Simulation summary

SnGe<sub>3</sub>O<sub>8</sub> (Immm), -0.8% strain applied along the [010] axis
functional: PBEsol
first-shell O bond distance (max.): 2.028 Å
mean transverse strain ε<sub>trans</sub>: 0.114 %

GeSiO4 (P21/c), +1% uniaxial strain along [100]
functional: PBE
first-shell O bond distance (max.): 1.919 Å
mean transverse strain ε<sub>trans</sub>: -0.253 %

monoclinic GaInO<sub>3</sub> (C2/m), under an applied pressure of 5 GPa
functional: PBE
first-shell O bond distance (max.): 1.880 Å
change in cell volume: -3.546 %

IrTiO<sub>4</sub> (Pmmm), +2% strain applied along the [010] axis
functional: PBE
first-shell O bond distance (max.): 2.017 Å
mean transverse strain ε<sub>trans</sub>: -0.297 %